DFT results

## amorphous SiO2 with 4.1×10¹⁴ OH/cm², reaction [C4H7O2]* + Ru(EtCp)2 → EtCp* + [C4H7O2]Ru(EtCp) (Ru(EtCp)2 = bis(ethylcyclopentadienyl)ruthenium) at a full inhibitor layer of butanoic acid (bound by nPrCOOH + OH* → C4H7O2* + H2O; 3.4 per nm²), 1.45 nm² supercell, gas pressure 10 Pa
transition-state theory on HSE06-D3(BJ)//r²SCAN+rVV10 results
remark: not checked against measurements; a higher saddle may lie on the way; from a constrained structure, not a true saddle; one patch of a glass that a learned potential made; the by-product is still bonded; the separated products may be too high; the slab has a lower form; with estimated vibrations
log10 of the net rate per site in s⁻¹ at 150 °C, for this reaction in the absence of competing ones: -46.3
log10 of the net rate per site in s⁻¹ at 250 °C, for this reaction in the absence of competing ones: -38.1
log10 of the net rate per site in s⁻¹ at 350 °C, for this reaction in the absence of competing ones: -32.5

## amorphous Si3N4 with 4.3 NH2 and 4.3 NH per nm², reaction [C5H7O2]* + Hf(MeCp)2Me2 → Me* + [C5H7O2]Hf(MeCp)2Me (Hf(MeCp)2Me2 = dimethylbis(methylcyclopentadienyl)hafnium) at a full inhibitor layer of acetylacetone (enol) (bound by Hacac + NH2* → C5H7O2* + NH3; 3.4 per nm²), less one molecule per cell,, 1.16 nm² cell, gas at 10 Pa
transition-state theory on r²SCAN+rVV10 results
remark: not checked against measurements; from a constrained structure, not a true saddle; its edge-sharing tetrahedra may be unusually reactive; one patch of a glass that a learned potential made; the final products' energy is unknown; the slab has a lower form; with estimated vibrations
log10 of the net rate per site in s⁻¹ at 150 °C, for this reaction in the absence of competing ones: -42.9
log10 of the net rate per site in s⁻¹ at 250 °C, for this reaction in the absence of competing ones: -35.3
log10 of the net rate per site in s⁻¹ at 350 °C, for this reaction in the absence of competing ones: -30.2

## clean Ru(0001), reaction Hf(MeCp)2Me(OMe) → C14H19HfO* + H* (by C-H scission; Hf(MeCp)2Me(OMe) = methoxo(methyl)bis(methylcyclopentadienyl)hafnium) at a full inhibitor layer of trimethoxy(propyl)silane (bound by Si(nPr)(OMe)3 → SiC6H15O3* + ½ H2; 1.9 per nm²), 1.57 nm² supercell, gas pressure 10 Pa
transition-state theory on optB88-vdW//r²SCAN+rVV10 results
remark: not checked against measurements; a product has no bond to the surface, and might desorb; assumes that the H is carried off; with estimated vibrations
log10 of the net rate per site in s⁻¹ at 150 °C, for this reaction in the absence of competing ones: -18.4
log10 of the net rate per site in s⁻¹ at 250 °C, for this reaction in the absence of competing ones: -15.8
log10 of the net rate per site in s⁻¹ at 350 °C, for this reaction in the absence of competing ones: -13.9

## clean W(110), reaction [C3H8N]* + HfCp(NMe2)3 → NMe2* + [C3H8N]Hf(C5H5)(NMe2)2* (HfCp(NMe2)3 = (cyclopentadienyl)tris(dimethylamido)hafnium) at a full inhibitor layer of trimethylamine (bound by NMe3 → C3H8N* + ½ H2; 3.4 per nm²), 1.48 nm² supercell, gas pressure 10 Pa
transition-state theory on optB88-vdW//r²SCAN+rVV10 results
remark: not checked against measurements; from a constrained structure, not a true saddle; the final products' energy is unknown; with estimated vibrations
log10 of the net rate per site in s⁻¹ at 150 °C, for this reaction in the absence of competing ones: -36.3
log10 of the net rate per site in s⁻¹ at 250 °C, for this reaction in the absence of competing ones: -30.7
log10 of the net rate per site in s⁻¹ at 350 °C, for this reaction in the absence of competing ones: -26.9